Within PBEsol+D3, the NaAlSe₂ (110) surface (I4̄2d) (film 7.0 angstroms in thickness) is found to have a calculated E_gap of 2.64 eV.

Within TPSS, NbTa₅W₃ (Imm2) is found to have a near-Fermi-level density of states (DOS, window half-width ≈ 0.4 eV) of 0.953 states/eV per atom.

Sc_Ba in tetragonal BaO₂ (I4/mmm) (8.33% Sc-doped) was studied in HSE06, where its calculated largest gap near E_F equals 2.509 eV, its calculated ε(lowest unoccupied) − ε(highest occupied) equals 2.509 eV, its total spin moment per cell equals 1 Bohr magnetons and its highest spin magnetic moment among all atomic sites equals 0.688 Bohr magnetons.

RuCo₂NiRh₂Al₆ (Pmm2) was studied in HISS, where its atomic volume equals 12.1 Å³ per atom.